CHCHNH(ads) on CoSi2(110) with Co/Si termination was studied in rev-vdW-DF2, where its minimum adsorbate–surface C–Si distance equals 1.87 Å, its minimum adsorbate–surface C–Co distance equals 2.05 Å, its minimum adsorbate–surface N–Si distance equals 1.83 Å, its minimum adsorbate–surface N–Co distance equals 2.06 Å, its C–H bond distance in the adsorbate equals 1.09 Å and its intramolecular C–C bond length of the adsorbed species equals 1.41 Å. Within rev-vdW-DF2, CH3 adsorbed on Si-terminated MnP-type RhSi(011) (axes b < a < c) precovered with 12.6 Si per nm² (1.58 nm² cell) (remark: the search may have missed a lower arrangement of the layer) is found to have a minimum adsorbate–surface C–Si distance of 1.89 Å and a C–H bond distance in the adsorbate of 1.10 Å. cyclo[CCHCHCHCH] adsorbed on Ru/Si-terminated CsCl-type RuSi(110) precovered with 14.4 Si per nm² (0.97 nm² cell) was studied in rev-vdW-DF2, where its minimum adsorbate–surface C–Si distance equals 1.94 Å, its longest carbon-carbon bond length in the adsorbate equals 1.49 Å and its C–H bond distance in the adsorbate equals 1.09 Å. pyridine adsorbed on bare 4H-SiC(11-20) (coverage 0.93 per nm², intact) was studied in r²SCAN+rVV10, where its shortest C-Si bond length between adsorbate and surface equals 1.92 Å, its shortest N-Si bond length between adsorbate and surface equals 1.76 Å, its shortest bond from adsorbate C to surface C equals 1.61 Å, its largest Δr(C–C) upon adsorption equals 0.173 Å, its largest Δr(C–N) upon adsorption equals 0.157 Å and its largest Δr(C–H) upon adsorption equals 0.012 Å.